compound, space group, system, theory, remark, result
ZrIBr2, Amm2, "Te at the I position (Te_I), 1/8 substitution", LDA, doubtful: it includes the strain energy of another functional's geometry, energy of substitution 0.51 eV
Rb2LaNb2O7Cl, P4/mmm, "N at the O position (N_O) (6-fold site), x_N = 14.3%", B3LYP, "doubtful: differences from other cells or methods may come from unequal k-meshes, smearings or other settings", largest local spin magnetic moment μ_spin 0.821 μ_B
Hg2Zn8S2Te5Se3, C2, -, Stillinger-Weber (force field), -, "Voigt–Reuss–Hill shear modulus 26.86 GPa; E_Hill 71.25 GPa; Γ-point frequency of the computational cell's topmost phonon branch 411.5 cm⁻¹; E_mix (ref. HgZn4SSe4 and HgZn4STe4, both I-4m2) 8.520 meV/atom; Poisson's ratio (Voigt–Reuss–Hill average) 0.327; longitudinal acoustic velocity (polycrystalline average) 4.179 km/s"
CuInSn, P4/nmm, "(100) face, d_slab = 9.0 Å", PBEsol, -, γ_surf 0.67 J m-2